Relaxed structures from a DFT study of Sb on Al's site at the intrinsic stacking fault on (111) in AlN (F-43m)

They can include metastable forms, forms that only their symmetry keeps from distorting, and reference structures, such as a clean host or a free molecule. Many lattices were held, and may come from another functional. Learned potentials proposed many of the starting structures, and made any amorphous part.

A periodic cell with the fault and a point defect at one site (131 Al, 132 N and 1 Sb atoms), relaxed in r2SCAN:
264
Lattice="9.2651 -5.3492 0 0 10.6984 0 0 0 27.6933" pbc="T T T"
Al 4.644 -2.681 0.014
Al 7.752 -2.671 0.035
Al 3.086 -0.009 0.02
Al 6.169 -0.035 0.017
Al 7.65 2.595 0.001
Al 4.626 2.668 0.014
Al 1.578 2.776 0.001
Al 6.189 5.321 0.035
Al 0.002 5.359 0.014
Al 3.115 5.374 0.017
Al 1.551 8.031 0.02
Sb 0.289 -0.167 0.134
N 4.619 -2.666 1.912
N 7.703 -2.649 1.922
N 3.091 0.025 1.93
N 6.162 0.006 1.913
N 9.249 0.011 1.911
N 1.522 2.686 1.907
N 4.615 2.684 1.911
N 7.7 2.688 1.907
N 3.076 5.36 1.913
N 6.145 5.353 1.922
N 1.524 8.01 1.93
N 9.142 -5.278 2.206
Al 6.163 -3.558 2.546
Al 1.534 -0.885 2.54
Al 4.62 -0.882 2.549
Al 7.704 -0.869 2.546
Al 3.074 1.796 2.548
Al 6.151 1.786 2.544
Al 9.247 1.789 2.549
Al 1.53 4.479 2.544
Al 4.605 4.462 2.546
Al 3.074 7.139 2.549
Al 9.23 -3.487 2.626
Al 7.635 4.449 2.627
N 6.169 -3.561 4.439
N 4.622 -0.888 4.442
N 7.708 -0.875 4.441
N 3.069 1.794 4.442
N 6.154 1.789 4.439
N 9.246 1.795 4.442
N 1.529 4.475 4.439
N 4.612 4.462 4.442
N 3.081 7.141 4.442
N 9.255 -3.523 4.501
N 1.536 -0.887 4.452
N 7.679 4.446 4.501
Al 7.71 -4.451 5.082
Al 3.077 -1.776 5.071
Al 6.167 -1.776 5.067
Al 9.252 -1.749 5.095
Al 1.531 0.899 5.078
Al 4.612 0.895 5.065
Al 7.703 0.906 5.069
Al 3.067 3.575 5.069
Al 6.141 3.561 5.095
Al 9.252 3.575 5.078
Al 4.622 6.247 5.067
Al 1.531 6.257 5.065
N 7.709 -4.45 6.974
N 3.081 -1.778 6.964
N 6.168 -1.777 6.96
N 9.253 -1.763 6.981
N 1.534 0.897 6.971
N 4.618 0.896 6.96
N 7.708 0.903 6.962
N 3.073 3.572 6.962
N 6.154 3.567 6.981
N 9.255 3.573 6.971
N 4.623 6.246 6.96
N 1.533 6.251 6.96
Al 9.255 -5.343 7.595
Al 4.625 -2.67 7.586
Al 7.711 -2.666 7.594
Al 3.077 0.004 7.59
Al 6.165 0.007 7.585
Al 9.254 0.017 7.595
Al 1.531 2.682 7.593
Al 4.613 2.676 7.595
Al 7.708 2.683 7.593
Al 3.077 5.356 7.585
Al 6.165 5.354 7.594
Al 1.536 8.032 7.59
N 9.258 -5.344 9.487
N 4.627 -2.671 9.48
N 7.713 -2.669 9.486
N 3.082 0.003 9.483
N 6.17 0.005 9.479
N 9.258 0.01 9.486
N 1.536 2.679 9.485
N 4.621 2.677 9.486
N 7.713 2.68 9.485
N 3.081 5.354 9.479
N 6.168 5.354 9.486
N 1.538 8.029 9.483
Al 6.17 -3.562 10.109
Al 9.258 -3.561 10.11
Al 1.538 -0.887 10.109
Al 4.627 -0.888 10.106
Al 7.714 -0.885 10.108
Al 3.079 1.785 10.111
Al 6.169 1.787 10.108
Al 9.259 1.791 10.111
Al 1.537 4.463 10.108
Al 4.624 4.461 10.108
Al 7.713 4.463 10.11
Al 3.083 7.136 10.106
N 6.174 -3.564 12.001
N 9.262 -3.564 12.002
N 1.541 -0.89 12.001
N 4.63 -0.89 11.999
N 7.718 -0.889 12
N 3.085 1.784 12.002
N 6.174 1.785 12
N 9.263 1.786 12.002
N 1.542 4.46 12
N 4.629 4.46 12
N 7.718 4.46 12.002
N 3.086 7.134 11.999
Al 7.718 -4.455 12.626
Al 3.087 -1.782 12.625
Al 6.175 -1.781 12.625
Al 9.263 -1.781 12.625
Al 1.541 0.893 12.626
Al 4.63 0.893 12.625
Al 7.719 0.894 12.625
Al 3.086 3.568 12.625
Al 6.174 3.568 12.625
Al 9.263 3.569 12.626
Al 1.542 6.243 12.625
Al 4.63 6.243 12.625
N 7.722 -4.458 14.507
N 3.09 -1.784 14.507
N 6.178 -1.783 14.507
N 1.546 0.891 14.508
N 4.634 0.891 14.507
N 7.722 0.891 14.507
N 0.001 3.566 14.507
N 3.09 3.566 14.507
N 6.178 3.566 14.507
N 1.546 6.24 14.507
N 4.634 6.241 14.507
N 0.002 8.915 14.508
Al 6.178 -3.566 15.122
Al 1.547 -0.893 15.122
Al 4.634 -0.892 15.122
Al 7.722 -0.892 15.122
Al 0.002 1.782 15.121
Al 3.09 1.782 15.121
Al 6.178 1.782 15.121
Al 1.546 4.457 15.121
Al 4.634 4.458 15.122
Al 7.723 4.457 15.121
Al 0.002 7.131 15.121
Al 3.09 7.132 15.122
N 6.182 -3.569 17.005
N 1.551 -0.895 17.004
N 4.638 -0.894 17.004
N 7.726 -0.895 17.004
N 0.006 1.779 17.002
N 3.095 1.781 17.004
N 6.182 1.781 17.003
N 1.55 4.454 17.003
N 4.638 4.456 17.004
N 7.728 4.455 17.002
N 0.006 7.129 17.004
N 3.094 7.129 17.005
Al 7.727 -4.461 17.617
Al 3.095 -1.787 17.619
Al 6.182 -1.786 17.62
Al 1.551 0.888 17.617
Al 4.639 0.889 17.618
Al 7.726 0.888 17.618
Al 0.006 3.561 17.615
Al 3.095 3.564 17.618
Al 6.184 3.564 17.616
Al 1.55 6.237 17.618
Al 4.638 6.238 17.62
Al 0.007 8.912 17.617
N 7.731 -4.463 19.509
N 3.1 -1.79 19.512
N 6.185 -1.788 19.513
N 1.556 0.885 19.508
N 4.644 0.887 19.51
N 7.731 0.884 19.509
N 0.009 3.556 19.505
N 3.1 3.561 19.509
N 6.191 3.564 19.506
N 1.554 6.233 19.51
N 4.641 6.237 19.513
N 0.012 8.909 19.508
Al 4.644 -2.681 20.142
Al 7.729 -2.681 20.133
Al 0.012 -0.006 20.129
Al 3.101 -0.007 20.132
Al 6.187 -0.005 20.137
Al 1.556 2.668 20.13
Al 4.649 2.673 20.129
Al 7.732 2.668 20.13
Al 0.01 5.336 20.129
Al 3.098 5.343 20.138
Al 6.186 5.346 20.133
Al 1.556 8.017 20.133
N 4.648 -2.684 22.038
N 7.73 -2.683 22.024
N 0.015 -0.008 22.021
N 3.106 -0.009 22.024
N 6.191 -0.006 22.031
N 1.562 2.664 22.021
N 4.662 2.676 22.015
N 7.739 2.665 22.021
N 0.014 5.324 22.015
N 3.101 5.34 22.031
N 6.189 5.346 22.024
N 1.561 8.014 22.025
Al 1.56 -0.901 22.643
Al 0.01 1.778 22.636
Al 3.123 1.783 22.627
Al 7.73 4.452 22.636
Al 0.017 7.103 22.627
Al 6.194 -3.576 22.664
Al 4.65 -0.898 22.66
Al 7.734 -0.903 22.654
Al 6.196 1.777 22.656
Al 1.559 4.444 22.656
Al 4.649 4.453 22.654
Al 3.103 7.121 22.66
N 1.551 -0.895 24.547
N 7.734 -0.91 24.548
N 0.012 1.781 24.527
N 3.148 1.793 24.502
N 7.729 4.449 24.527
N 4.655 4.456 24.548
N 0.022 7.076 24.502
N 6.209 -3.584 24.568
N 4.652 -0.901 24.554
N 6.203 1.776 24.552
N 1.564 4.439 24.552
N 3.107 7.121 24.554
Al 1.592 0.93 25.083
Al 9.256 3.506 25.083
Al 7.762 -4.481 25.168
Al 3.106 -1.793 25.175
Al 6.195 -1.798 25.186
Al 4.657 0.884 25.18
Al 7.738 0.871 25.177
Al 0.016 3.558 25.178
Al 3.115 3.562 25.177
Al 6.192 3.557 25.178
Al 1.563 6.224 25.181
Al 4.655 6.233 25.186
N 1.708 1.106 26.918
N 9.161 3.318 26.918
N 7.798 -4.501 27.108
N 3.111 -1.796 27.058
N 6.197 -1.818 27.082
N 7.701 0.832 27.075
N 4.646 0.88 27.08
N 0.004 3.581 27.076
N 3.13 3.614 27.075
N 6.166 3.556 27.076
N 1.562 6.235 27.08
N 4.673 6.241 27.083
